HSE06 gives neutral interstitial zirconium (Zr_i) in hexagonal Zr3PdNiCuAl3 (P-6) (simulation box of 27 atoms) a DOS within ~0.4 eV of E_F of 0.416 states/eV per atom.
r2SCAN+SOC predicts that orthorhombic ZrTaMo2S8 (Pmm2) has a DOS within ~0.4 eV of E_F of 0.466 states/eV per atom.
r2SCAN predicts that rhenium on the palladium site (RePd) in B2 PdCu (Pm-3m) (on 1 of 16 sublattice sites) (remark: doubtful) has a DOS within ~0.4 eV of E_F of 0.692 states/eV per atom.
LAK predicts that gold on the ruthenium site (AuRu) in tetragonal ScRuAl5 (P4/mmm) (on 1 of 4 sublattice sites) has a DOS within ~0.4 eV of E_F of 0.298 states/eV per atom.
BEEF-vdW predicts that neutral antisite silicon on the nickel sublattice (SiNi) (4-fold site) in tetragonal La2Ni3ZnSi4 (P-4m2) (simulation box of 30 atoms) has a DOS within ~0.4 eV of E_F of 0.370 states/eV per atom.
SOGGA predicts that HfAs (R3m) has a DOS within ~0.4 eV of E_F of 0.272 states/eV per atom.
LDA gives neutral antisite vanadium on the molybdenum sublattice (next to 6 S) in monoclinic Mo3VS6Se2 (Cm) (simulation box of 24 atoms) a DOS within ~0.4 eV of E_F of 0.411 states/eV per atom, a net μ_spin per cell of 0.000 μ_B and a largest on-site spin moment of 0.000 μ_B.
PBEsol gives tetragonal La2IrRh3Ga4 (P-4m2) a DOS within ~0.4 eV of E_F of 0.501 states/eV per atom.
HISS gives monoclinic PdPt5Cu4 (P2/m) (remark: doubtful: the k-mesh, or the interpolation on it, may be too coarse) a DOS within ~0.4 eV of E_F of 0.497 states/eV per atom.
MS-B86bl predicts that rhombohedral BaSr2Cu3As3 (R32) has a DOS within ~0.4 eV of E_F of 0.226 states/eV per atom and an enthalpy of mixing ΔH_mix from the P-6m2 end members SrCuAs and BaCuAs of 7.443 meV per atom.
PBEsol predicts that a neutral rhodium vacancy (VRh) (site 1 of 2) in tetragonal Sc4FeRh3 (I4/mmm) (simulation box of 32 atoms) has a DOS within ~0.4 eV of E_F of 0.584 states/eV per atom.
r2SCAN gives niobium on the zirconium site (NbZr) (11-fold site) in hexagonal Hf2Zr7 (P-62m) (on 1 of 21 sublattice sites) a DOS within ~0.4 eV of E_F of 1.071 states/eV per atom.
BEEF-vdW gives In substituting for Zn in RuZn6 (Fm-3m) (1 in 24) a DOS within ~0.4 eV of E_F of 0.366 states/eV per atom.
r2SCAN+SOC predicts that a neutral Al vacancy (site 2 of 3) in Sr2Zn3InAl4 (P-4m2) (30-atom cell) has a DOS within ~0.4 eV of E_F of 0.353 states/eV per atom.
N12 gives a neutral iron vacancy (VFe) (13-fold site) in trigonal Fe6BSi2 (P31m) (simulation box of 27 atoms) a DOS within ~0.4 eV of E_F of 0.789 states/eV per atom, a DOS spin polarization near E_F of -37.31 %, a net μ_spin per cell of 32.41 μ_B and a largest on-site spin moment of 2.109 μ_B.
PBEsol gives lead on the titanium site (PbTi) in hexagonal TiNb3S6 (P6_322) (on 1 of 4 sublattice sites) a DOS within ~0.4 eV of E_F of 0.297 states/eV per atom, a DOS spin polarization near E_F of 49.19 %, a net μ_spin per cell of 2.175 μ_B and a largest on-site spin moment of 0.724 μ_B.
r2SCAN gives cubic Mn2CoGa (F-43m) a DOS within ~0.4 eV of E_F of 0.412 states/eV per atom, a DOS spin polarization near E_F of 6.54 % and a largest on-site spin moment of 3.675 μ_B.
HSEsol gives orthorhombic CoCrAs2 (100) (Pmn2_1) (film thickness 3.5 Å) a DOS within ~0.4 eV of E_F of 0.272 states/eV per atom, a DOS spin polarization near E_F of 57.17 % and a largest on-site spin moment of 3.242 μ_B.
r2SCAN gives L21 FeCo2Ge a DOS within ~0.4 eV of E_F of 0.270 states/eV per atom and a largest on-site spin moment of 3.103 μ_B.
OFR2 predicts that Zr3TiWSi3 (P-6c2) has a DOS within ~0.4 eV of E_F of 0.599 states/eV per atom.
PBEsol predicts that neutral antisite aluminum on the cobalt sublattice (AlCo) in cubic MoCo2Al (Fm-3m) (simulation box of 32 atoms) has a DOS within ~0.4 eV of E_F of 1.090 states/eV per atom, a DOS spin polarization near E_F of -12.38 %, a net μ_spin per cell of 17.51 μ_B and a largest on-site spin moment of 1.030 μ_B.
mBEEF predicts that Ca substituting for Mg (site 3 of 3) in Mg5In (C2/m) (1 in 45) (remark: doubtful) has a DOS within ~0.4 eV of E_F of 0.394 states/eV per atom.
PBEsol gives Nb5B2P (Fmmm) a DOS within ~0.4 eV of E_F of 0.297 states/eV per atom.
HSE06 gives orthorhombic Y2Ir3GaSi4 (C222) a DOS within ~0.4 eV of E_F of 0.373 states/eV per atom.